DFT (r2SCAN) predicts that a La dopant on a Ta site in anosovite-type tantalum(V) nitride (site 8f (6 × N, mean bond length 2.09 Å)) has a Bader charge of the La atom in charge state +4 of 1.96 e, a Bader charge of the La atom in charge state 0 of 1.99 e and a Bader charge of the La atom in charge state -2 of 1.91 e.